Calculated properties

| crystal | system | theory | remark | result |
|---|---|---|---|---|
| hydroxylated α-Al2O3(0001), with 15.3 bridging OH per nm² | band of the bend of OH bonded to two Al (the 2nd highest in wavenumber of 3 such; 2 modes per cell) at the reacting site after the step O-H* + SiMe3(NMe2) → O-SiMe3* + HNMe2, 1.4 nm² cell | rev-vdW-DF2 | not checked against measurements; the product may have lower forms; less sure, as it couples to atoms that were held | IR intensity per cell with the field normal to the surface 1.8 km/mol |
| Si(001)-(2×1) surface terminated with hydrogen except at the reaction site | band of the Si-Si stretch of SiH3 bonded to Si (mixed with the motion of the slab's own bonds; one mode per cell) at the reacting site after the step Si2H6(g) → SiH3* + SiH3* (at neighbouring atoms of two dimers in one row (bare Si and bare Ge)), 2.4 nm² cell | PBEsol | not checked against measurements; the product may have lower forms; less sure, as it couples to atoms that were held; rough, from few k-points | total in-plane IR intensity per cell (both components added) 3.2 km/mol |
| otherwise hydrogen-terminated Ge(110) surface | band of the rock of SiH2 bonded to Ge and Si (mixed with the rock of SiH3 bonded to Si; one mode per cell) at the reacting site after the step Si2H6(g) → Si2H5* + H* (at two bonded surface atoms (bare Ge and bare Ge)), 1.4 nm² cell | rev-vdW-DF2 | not checked against measurements; the product may have lower forms; less sure, as it couples to atoms that were held | IR intensity per cell with the field normal to the surface 0.6 km/mol |
| (0001)-oriented β-Si3N4 with 6.0 NH2 and 6.0 NH surface species per nm² | band of the rock of SiH3 bonded to N (the lower in wavenumber of 2 such; one mode per cell) at the reacting site after the step N-H* + SiH3(NiPr2) → N-SiH3* + HNiPr2, 1.5 nm² cell | r2SCAN+rVV10 | not checked against measurements; the product may have lower forms | IR intensity per cell with the field normal to the surface 1.6 km/mol |
| hydroxylated (-111) face of monoclinic-phase HfO2 with singly coordinated OH at 2.3 nm⁻² and bridging OH at 2.3 nm⁻² | band of the umbrella of CH3 bonded to C (one mode per cell) at the reacting site after the step OH* + EtSH → SEt* + H2O, 1.3 nm² cell | rev-vdW-DF2 | not checked against measurements; the product may have lower forms | IR intensity per cell with the field normal to the surface 0.1 km/mol |
| amorphous SiO2 with 4.1 OH per nm² | band of the Si-O stretch of OH bonded to Si (mixed with the motion of the slab's own bonds; the higher in wavenumber of 2 such; one mode per cell) at the reacting site before the step O-H* + SiCl4 → O-SiCl3* + HCl, 1.5 nm² cell | PBEsol | not checked against measurements; one small patch, and a learned potential made the glass | IR intensity per cell with the field normal to the surface 52 km/mol |
| AlN(10-10) fully covered with Al–NH2 and N–H groups (one adsorbate per top-layer Al or N) | band of the bend of NH bonded to three Al (the higher in wavenumber of 2 such; one mode per cell) at the reacting site after the step N-H* + MoO2Cl2 → N-MoO2Cl* + HCl, 0.9 nm² cell | PBEsol | not checked against measurements; the product may have lower forms; rough, from few k-points | total in-plane IR intensity per cell (both components added) 130 km/mol |
| clean Ru(0001) | band of the antisymmetric deformation of CH3 bonded to C (2 modes per cell) at the reacting site before the step Et* + H* → C2H6 (earlier: C2H6 dissociates at a bond to H), 1.0 nm² cell | PBEsol | not checked against measurements | IR intensity per cell with the field normal to the surface 1.7 km/mol |